HSE06 ΔSCF on r2SCAN+rVV10 geometries run on (101) surface of α-cristobalite SiO2 with a single-silanol density of 4.9 nm⁻², C atom (in C3H9O3Si; bonded to 2 H, O and Si) of the adsorbed product of the step O-SiMe3* + O3 → O-SiMe2(CH2-OOOH)* (earlier: SiMe3(NMe2) binds at O-H and loses NMe2 as HNMe2), at a coverage of 0.61/nm² (remark: its lab check passed, but had no case like this; the product may have lower forms) finished: core-level C 1s binding energy (from the vacuum level of the adsorbate-free surface, calibrated to one measured line) = 291.44 eV